At the ωB97M-V//ωB97X-D3(BJ) level, the gas-phase abstraction HfI4 + GeH3 → HfI3 + GeH3I (remark: this method missed its lab check on activation energies; the saddle lies below the separated products; part of the path wasn't followed, so the barrier may be higher; strong spin-orbit coupling is left out) shows a transition-state enthalpy at 298 K (relative to the separated reactants, doublet path) of 35.5 kJ/mol.

According to optB88-vdW//rev-vdW-DF2, dissociation of adsorbed Al(CH$_3$)$_2$ into adsorbed Al(CH$_3$) and CH$_3$ on Al/Cu-terminated η2-CuAl(001) (axis setting b < c < a) (remark: the same calculation in rev-vdW-DF2 missed its lab check) has an intrinsic activation energy of the surface step, from the adsorbed reactant of 0.32 eV.

According to harmonic transition-state theory on RPBE//rev-vdW-DF2, the splitting of surface-bound SiHCl$_3$ into adsorbed SiHCl$_2$ and one chlorine adatom on the silicon-terminated (10-12) face of NbSi$_2$ precovered with 16.3 fluorine atoms per square nanometer (simulation cell of 1.53 nm² in the surface plane) (remark: the surface itself rearranges; the layer rearranges into a higher form than its reference, and a lower one may exist; an adsorbed state may be short-lived; the layer has a lower arrangement that the search missed; the barrier may be too high, as the path starts above the reactants' lowest state; may include a further rebuilding of the surface) has a log10 of the site-normalized backward rate constant in s⁻¹ at unit coverages, 300 °C of -15.8.

According to DFT-r2SCAN, an additional B atom in a-Ti$_{37}$Al$_{27}$C$_{36}$ (in one cell, at the most stable site, with nearby atoms C 1.63, Ti 2.32, Ti 2.35, Ti 2.36, Ti 2.38, Ti 2.43, Ti 2.48 Å away) (remark: a most stable site has a host atom moved to another place, and a lower one may have been missed; a learned potential made the glass) has a B Bader charge of -0.89 e, an est. partial vol. of B of 5.4 Å³ and a maximum atomic displacement in the host (occurring for C) of 3.28 angstrom.

At the DFT-r2SCAN level, F-doped anatase TiO$_2$ (I41/amd) with 3.12% of the O sites substituted (1.8×10²¹ cm⁻³) (regularly spaced neutral dopants, constrained to the pristine r2SCAN cell, no SO coupling) (remark: not checked against measurements) shows an E$_F$ relative to the CB edge (undoped host, rigid bands, equal number of added electrons) of 0.449 eV and a DOS at the Fermi level in the rigid-band approximation (undoped host, same electron density) of 8.6e+21 per eV per cm³.

At the DFT-r2SCAN level, a regular Si-N bond at the nitrogen-treated SiO$_2$/4H-SiC interface, polar faces (0.3 Å into the amorphous SiO2 from interface 1, the Si face, (0001), of 4H-SiC against nitrided SiO2, total charge 0, reaction: Si-N + HF → Si-F + H-N) (remark: one path at one site in one model; an end point may not be fully relaxed; more than one step, with one saddle converged; the path dips below its start; only H's modes are counted, with one too many at the saddle; not checked against measurements) shows a ZPE correction to the forward barrier (H) of 0.047 eV, a zero-point energy correction to the forward activation energy, with deuterium of 0.033 eV, a ZPVE correction to the reverse reaction barrier with H of 0.010 eV, a ΔE$_{ZPE}$,rev (D) of 0.007 eV, a ΔZPE of reaction for H of 0.037 eV and a zero-point energy contribution to ΔE of reaction, with deuterium of 0.026 eV.

According to DFT-HSE06, B substituting for Si near the interface between HfO$_2$ and Si(001) (a-HfO$_2$ region, 0.0 Å from interface 1 (top face of Si(001) facing HfO$_2$)) (remark: one site in one model; shallow levels aren't counted; includes a wider rearrangement of the stack) has an energetically favored charge state with E$_F$ at the VBM of silicon of 1 e and a most stable charge state for a Fermi level at the Si conduction-band edge of -1 e.

At the optB86b-vdW level, a bilayer of GaSe-type Ga2SSe (S-Ga-Ga-Se from the bottom) on SnS2 in AbC AbbA stacking (bottom-up stacking notation, uppercase anions, strained into a commensurate 1×1 cell) (remark: not checked against measurements) shows a VB edge position relative to E$_{vac}$ on the upper side of -5.957 eV and a conduction-band minimum (CBM) measured from the upper-surface vacuum level of -5.090 eV.

According to RPBE, cobalt at the coincidence interface joining Rh(111) to bcc Ta(110) (A = 0.75 nm² per solute, coincidence lattice of 6:5 surface meshes, azimuthal rotation 19.5°, Ta strained by -0.4% and -2.4%) (remark: the same calculation in r2SCAN missed its lab check; an idealized interface, with no sites tried inside the Ta; the conductor would break within itself first) has a Rice-Wang ΔW$_{sep}$ per solute, solute retained on the cleaved Rh surface (< 0 embrittling) of -0.13 eV.

According to RPBE, Re at the coincidence-site interface formed by Mo(110) and wurtzite-type AlN(000-1) with N termination (0.84 nm² of interface per solute atom, surface cell ratio 6:5, relative rotation 19.5°, residual AlN strain 1.4% / -0.6%) (remark: the same calculation in r2SCAN missed its lab check; an idealized interface, with no sites tried inside the AlN) has a Rice-Wang ΔW$_{sep}$ per solute, solute retained on the cleaved Mo surface (< 0 embrittling) of 0.04 eV.

At the DFT (LDA) level, polar orthorhombic (Pca21) Hf0.5Zr0.5O2 with Al on 3.12% of the cation sites, Gd on 3.12% of the cation sites and compensating vacancies on 1.56% of the O sites (stress-free, one quasi-random Hf15Zr15AlGdO63 cell, uniform polarization reversal with the polar and spacer layers swapping roles) (remark: not checked against measurements) shows an E$_{reversed}$ − E$_{initial}$ (dopants fixed in place) of 23.7 meV per formula unit and a spontaneous polarisation along c, taken as half the switched charge of 49.6 μC/cm2.

According to ωB97M-V/SMD//B3LYP-D4, the first intermediate in the cleavage of the In–As bond of the InAs cluster model In(OH)$_2$(H$_2$O)-AsH$_2$ by HF in aqueous solution (no further explicit waters, etchant at 1 mol/L, a path on which the metal first binds the new group; at this point: with the bond whole and no new group other than water on the metal) has an In-As Wiberg bond order (bond to the leaving group) of 0.62, an intrinsic atomic orbital (IAO) charge on the In center of 1.50 e and a net atomic charge of the leaving As from IAO population analysis of 0.34 e.

According to r2SCAN with HSE06 band edges, Se on F's site in alpha-AlF3 [R-3c] (remark: an unsure finite-size correction; the carriers may be the host's own; a charge may not be stable; the host's gap may be too narrow; this method missed its lab check) has a trap level E$_t$ − E$_v$ (+4/+5) of 0.41 eV, a trap depth E$_c$ − E$_t$ (+4/+5) of 10.11 eV, a trap level E$_t$ − E$_v$ (+3/+4) of 1.13 eV and a trap depth E$_c$ − E$_t$ (+3/+4) of 9.38 eV.

According to HSE06 on r2SCAN geometries, a Ga atom (bonded to 5 O at 1.89 to 1.99 Å) in amorphous oxide of In and Ga in the atomic ratio 1:2 (quenched, defect-free, sample ID 5) (remark: such values missed their lab check; a learned potential made the glass) has a C_Q(⁷¹Ga) of -11.5 MHz.

At the LAK on r2SCAN geometries level, an O atom (bonded to 2 In and 1 Zn; 2.66 Å from the defect) at an O vacancy holding one H (charge -1; as H on metal; the missing O was bonded to 3 In; nearest metals In at 2.0 Å, In at 2.1 Å, In at 2.3 Å, In at 3.1 Å and In at 3.3 Å) in amorphous In-Ga-Zn oxide (In:Ga:Zn = 4:1:1) (remark: such values missed their lab check; a learned potential made the glass; metals trap two of the electrons, and in HSE06 such forms are almost never as stable as charge +1; includes a lasting rearrangement of the glass) shows a ¹⁷O quadrupole coupling C_Q (eQV_zz/h) of 5.67 MHz.

According to PBEsol + Kubo-Greenwood, randomly located silicon vacancy defects (V_Si) in V$_3$Si [Pm-3n, No. 223] (25% of Si sites or 6.2 defects per 100 total sites, initial magnetic moments parallel, no phonons, isotropic average) (remark: may be somewhat high, as the method gives the perfect crystal a resistivity too; many defects may have changed form on relaxing) has a residual resistivity ρ_↑ of the spin channel parallel to the initial magnetic moments of 200 micro-ohm cm and a single-spin-channel residual resistivity ρ$_0$ (spin antiparallel to the initial magnetisation) of 200 micro-ohm cm.

At the r2SCAN+rVV10 on rescaled rev-vdW-DF2 geometries level, substitutional B at a lattice site 4.0 Å below the ferromagnetic Ni(111) surface (remark: the same calculation in rev-vdW-DF2 missed its lab check on pure metals) shows an E$_f$(B_Ni) vs. BH$_3$(g) − 3/2 H$_2$(g) and FM solid Ni of -0.25 eV.

At the DFT-r2SCAN level, N on O's site next to a vacancy of Al in rhombohedral LaAlO3 [R-3c] (charge +1, C1 symmetry) shows an average distance between the defect N atom and 2 neighboring O atoms of 1.361 angstrom and a total spin magnetic moment of 1 μ_B.

According to DD-RSH-CAM, a barium-for-aluminum substitution ($\mathrm{Ba_{Al}}$) in Al$_7$BN$_8$ [Cm, No. 8] (ordered alloy, Wyckoff position 4b, coordinated by 4 N at an average distance of 1.90 Å) (remark: a lower state may be missing; this method missed its lab check on levels) has a PL FWHM (300 K, electron capture, initial charge 0) of 0.61 eV.

According to ωB97X-D3(BJ), the transition state of the gas-phase ligand exchange Hf(N(CH3)2)3Cp + BH3 → HfH(N(CH3)2)2Cp + BH2N(CH3)2 (singlet path, step 2 of 2) has a Hf-N bond length (bond that breaks during the reaction) of 3.37 angstrom, a bond order (Mayer) of the Hf–N bond broken on going from reactants to products of 0.03, a B-H bond length (bond that breaks during the reaction) of 1.27 angstrom, a bond order (Mayer) of the B–H bond broken on going from reactants to products of 0.69, a Hf-H bond distance (bond that forms during the reaction) of 2.10 angstrom and a hafnium-hydrogen bond order from Mayer analysis for the bond that the reaction forms of 0.26.

At the r2SCAN ΔSCF level, a W atom (bonded to 1 O at 2.16 Å, 1 Si at 2.61 Å and 8 W at 2.65 to 3.25 Å; 2.0 Å from the defect's centre; in the electrode's outer plane) at an O vacancy (1.7 Å into the amorphous SiO2 from the electrode's outer plane) in a stack of amorphous SiO2 between W(110) electrodes with 1.8 more O per nm² (remark: atoms' shifts narrowly missed their lab check; one small model of the interface; the stack has a lower, rebuilt form) shows a W 4f7/2 core-electron binding energy (CEBE) from the Fermi level, with one-line calibration to experiment of 30.99 eV and a W 4f binding energy shift with respect to the average peak position within the electrode without the defect of -0.11 eV.

According to ωB97X-D3(BJ), the gas-phase protolysis Ti(N(CH3)2)3Cp + HCOOH → Ti(N(CH3)2)2(HCOO)Cp + HN(CH3)2 has a ΔS$_{TS}$ (298 K, 1 bar, singlet, step 1 of 2, vs. separated reactants) of -191.8 J/(mol K) and a ZPE contribution to ΔH‡ referenced to infinitely separated reactants (singlet channel, step 1 of 2) of -1.1 kJ mol⁻¹.

At the DFT-PBEsol level, the band of the symmetric C-H stretch of CH3 bonded to Al (5 modes per cell) at the reacting site after the step O-SiMe3* + Al2Me6 → O-Al2Me5* + SiMe4 (earlier: SiMe3(NMe2) binds at O-H and loses NMe2 as HNMe2) on hydroxylated α-Al$_2$O$_3$(0001) surface with 15.3 bridging OH groups per nm² (lateral cell size 1.4 nm²) (remark: such values missed their lab check in r2SCAN+rVV10; the product may have lower forms) shows a mean harmonic wavenumber weighted by IR intensity of 2911 1/cm.

According to HSE06 on r2SCAN geometries, a Zn atom (bonded to 4 O at 1.89 to 2.35 Å) in amorphous oxide with a metal composition of In:Ga:Zn = 1:1:4 (quenched, defect-free, sample ID 6) (remark: such values missed their lab check; a learned potential made the glass) has a ⁶⁷Zn quadrupolar coupling constant C_Q of 35.5 MHz.

According to TASK on r2SCAN geometries, heavily doped SiGe (F-43m) with 1.56% substitution of Ge by V ([V] = 3.7×10²⁰ cm⁻³) (neutral dopants arranged periodically in an ordered alloy, fixed undoped r2SCAN cell, without spin-orbit interaction) (remark: not checked against measurements) has a position of the L conduction-band minimum relative to E$_c$ before doping of 0.541 eV and a doping-induced shift of the L valley relative to the conduction band edge of 0.002 eV.

According to DFT-r2SCAN, an O atom (bonded to 1 In and 3 Zn at 1.99 to 2.17 Å) in amorphous oxide of In and Zn in the atomic ratio 1:2 (quenched, defect-free, sample ID 7) (remark: such values missed their lab check; a learned potential made the glass; the sign means little, as η is near 1) has a ¹⁷O quadrupole coupling C_Q (eQV_zz/h) of -3.16 MHz and a η (EFG) of 0.90.

At the ωB97M-V/SMD//B3LYP-D4 level, the cleavage of the Si–N bond in the silicon nitride model cluster Si(NHSiH$_3$)F$_2$-NHSiH$_3$ by aqueous OH⁻ in the presence of N(CH$_3$)$_4$⁺ (reactants plus 3 explicit H2O, preformed etchant complex conc. 1 M, associative mechanism) (remark: this method missed its lab check) shows an electronic energy of the pre-reaction complex with respect to the separated reactants of -41.8 kJ mol⁻¹, an electronic energy of INT1 (adduct) relative to the isolated reactants of -140.1 kJ mol⁻¹, a ΔE$_{elec}$ of the H-transfer transition state TS2 vs. separated reactants of -75.3 kJ mol⁻¹, an electronic energy ΔE of intermediate 2 (adduct) referenced to the free reactants of -80.2 kJ mol⁻¹, an electronic energy of TS3 (Si–N bond cleavage and H transfer) relative to separated reactants of -70.6 kJ mol⁻¹ and an electronic energy of the post-reaction complex with respect to the separated reactants of -160.0 kJ mol⁻¹.

At the r2SCAN+rVV10 level, O vacancy close to the Al$_{0.25}$Ga$_{0.75}$N(0001)/Al$_2$O$_3$ interface (1.1 Å into the amorphous Al2O3 from interface 1, the Ga face, (0001), of Al0.25Ga0.75N against Al2O3, total charge 0, reaction: the O vacancy + H2 → 2 H on its cations) (remark: one path at one site in one model; the start was held apart, and is no minimum; a doubtful saddle; no saddle lies above both ends; not checked against measurements) shows an E$_a$,fwd of 0.00 eV.

According to rev-vdW-DF2, CH$_3$ adsorbed on the Al-terminated (001) face of θ-CuAl$_2$ after iodine preadsorption to 6.8 atoms per nm² (simulation cell of 1.46 nm² in the surface plane) (remark: the surface itself rearranges) has a closest C(ads)–Al(surf) contact of 2.00 angstrom and a longest intra-adsorbate C-H bond length of 1.10 angstrom.

According to DFT-r2SCAN, La on Ca's site next to a vacancy of Ca in CaF2 [Fm-3m] (in its lowest form at each charge) (remark: not checked against measurements) has a relaxation volume in charge state 0 of 14.9 Å³.

According to rev-vdW-DF2, subsurface S interstitial at the Si-terminated ZrSi$_2$(021) surface (c < a < b setting, S coverage 1.6 nm⁻², lowest-energy site at depth 2.58–5.16 Å) (remark: this method missed its lab check on pure metals; metastable, as a structure with a displaced host atom lies over 1 eV lower) has a sulfur absorption energy from H$_2$S gas with release of H$_2$ gas (positive = endothermic) of 4.02 eV and a ΔE relative to on-surface S of 6.20 eV.

According to HSE06 ΔSCF on r2SCAN geometries, a bromine-for-oxygen substitution ($\mathrm{Br_{O}}$) in baddeleyite-type HfO$_2$ (charge -1, on the O site with 3 Hf at 2.04 to 2.14 Å, atom: Br with 4 Hf at 2.49 to 3.09 Å and 10 O at 2.60 to 3.20 Å, part of the defect) (remark: such values missed their lab check, which had only other elements) has a ΔE$_B$(Br 3d) relative to Br_O (q = +1) of -0.68 eV.